First-principles data

Q: What does HSE06 give for Pt on Ti's site in rutile TiO2 [P42/mnm] (charge -1, spin 1/2, about D2h symmetry, nucleus: Ti with 6 O at 1.88 to 1.99 Å, 3.58 Å from the atom with the most spin, mean of 4 alike) (remark: hardly checked against measurements for such a metal; much of the isotropic part may be the PAW potential's error; the orbital term is left out, and may be large)?
A: The smallest-magnitude principal value of the ⁴⁷Ti hyperfine tensor is 3.50 MHz, the principal value of A(⁴⁷Ti) with the second-largest magnitude is 3.80 MHz, the principal titanium-47 hyperfine parameter of greatest magnitude is 8.00 MHz and the core-polarization (CP) term of the ⁴⁷Ti contact hyperfine interaction is 5.02 MHz.